DFT results

Calculations on the (100) facet of tetragonal Fr2SnI4 (I4/mmm) (t_film = 15.3 Å) with r2SCAN yield a valence band maximum below the vacuum level of 4.81 eV.
Calculations on the (100) surface of Mg2CdZn2S5 (I-4m2) (7.8 Å film) with N12 yield a valence band maximum below the vacuum level of 5.96 eV.
With LDA, we obtain for the (100) facet of tetragonal GaP (P42/mnm) (t_film = 13.3 Å) a valence band maximum below the vacuum level of 5.58 eV. In experiments on GaP (F-43m), the ionisation energy is 5.65 eV ((100) face, cleaned and annealed surface, UV photoemission).
With HSEsol+SOC, we obtain for a nanosheet of monoclinic BiSe2 (C2/m) (layer count 1) a valence band maximum below the vacuum level of 5.81 eV.